Simulation summary

Within r²SCAN+rVV10, the cesium yttrium bromide Cs3Y2Br9 in R-3c (evaluated at temperature T = 300 K) is found to have a lattice thermal conductivity within one 100 nm grain (a) of 0.27 W/(m K), a lattice thermal conductivity within one 100 nm grain (b) of 0.27 W/(m K) and a lattice thermal conductivity within one 100 nm grain (c) of 0.35 W/(m K).
CrTeS4 in P2/m (evaluated at temperature T = 300 K) was studied in r²SCAN+rVV10, where its lattice thermal conductivity within one 100 nm grain (a) equals 7.8 W/(m K), its lattice thermal conductivity within one 100 nm grain (b) equals 12 W/(m K) and its lattice thermal conductivity within one 100 nm grain (c) equals 0.95 W/(m K).
the chromium tin selenide Cr4SnSe8 in R-3m (evaluated at temperature T = 300 K) was studied in r2SCAN (remark: metallic, and in good metals electrons carry most of the heat; the lattice part leaves out scattering by electrons, so may be too high), where its lattice thermal conductivity within one 100 nm grain (a) equals 2.2 W/(m K), its lattice thermal conductivity within one 100 nm grain (b) equals 2.2 W/(m K) and its lattice thermal conductivity within one 100 nm grain (c) equals 0.64 W/(m K).
Within r²SCAN+U, Mn2Si(P2O7)2 in C2/c (evaluated at temperature T = 300 K) is found to have a lattice thermal conductivity within one 100 nm grain (a) of 1.9 W/(m K), a lattice thermal conductivity within one 100 nm grain (b) of 1.8 W/(m K) and a lattice thermal conductivity within one 100 nm grain (c) of 2.1 W/(m K).
La4N2Te3 in C2/m (at 600 K) was studied in r²SCAN+rVV10, where its lattice thermal conductivity within one 100 nm grain (a) equals 0.52 W/(m K), its lattice thermal conductivity within one 100 nm grain (b) equals 1.5 W/(m K) and its lattice thermal conductivity within one 100 nm grain (c) equals 0.64 W/(m K).
the calcium magnesium bismuth arsenide CaMg2BiAs in P3m1 (evaluated at temperature T = 300 K) was studied in r²SCAN+rVV10, where its lattice thermal conductivity within one 100 nm grain (a) equals 2.5 W/(m K), its lattice thermal conductivity within one 100 nm grain (b) equals 2.5 W/(m K) and its lattice thermal conductivity within one 100 nm grain (c) equals 1.7 W/(m K).
γ-MnO2 in C2/m (evaluated at temperature T = 300 K) was studied in r²SCAN+U, where its lattice thermal conductivity within one 100 nm grain (a) equals 19 W/(m K), its lattice thermal conductivity within one 100 nm grain (b) equals 53 W/(m K) and its lattice thermal conductivity within one 100 nm grain (c) equals 16 W/(m K).
Within r2SCAN, the copper magnesium oxide Cu2Mg7O9 in P-1 (evaluated at temperature T = 300 K) is found to have a lattice thermal conductivity within one 100 nm grain (a) of 9.6 W/(m K), a lattice thermal conductivity within one 100 nm grain (b) of 6.3 W/(m K) and a lattice thermal conductivity within one 100 nm grain (c) of 7.3 W/(m K).
Within r²SCAN+rVV10, As2Te2S in P-1 (evaluated at temperature T = 600 K) is found to have a lattice thermal conductivity within one 100 nm grain (a) of 0.44 W/(m K), a lattice thermal conductivity within one 100 nm grain (b) of 0.54 W/(m K) and a lattice thermal conductivity within one 100 nm grain (c) of 0.34 W/(m K).
Mn7Pd9 intermetallic in I4/mmm (evaluated at temperature T = 600 K) was studied in r2SCAN (remark: metallic, and in good metals electrons carry most of the heat; by PBEsol, their part is 56 W/(m K) at 300 K; the lattice part leaves out scattering by electrons, so may be too high), where its lattice thermal conductivity within one 100 nm grain (a) equals 2.4 W/(m K), its lattice thermal conductivity within one 100 nm grain (b) equals 2.4 W/(m K) and its lattice thermal conductivity within one 100 nm grain (c) equals 2.6 W/(m K).
Ba2ZnGe2O7 in P-421m (at 300 K) was studied in r2SCAN, where its lattice thermal conductivity within one 100 nm grain (a) equals 1.6 W/(m K), its lattice thermal conductivity within one 100 nm grain (b) equals 1.6 W/(m K) and its lattice thermal conductivity within one 100 nm grain (c) equals 1.4 W/(m K).
Within r2SCAN, Ti6O11(OH)2 in C2/m (evaluated at temperature T = 300 K) is found to have a lattice thermal conductivity within one 100 nm grain (a) of 2.2 W/(m K), a lattice thermal conductivity within one 100 nm grain (b) of 6.0 W/(m K) and a lattice thermal conductivity within one 100 nm grain (c) of 4.1 W/(m K).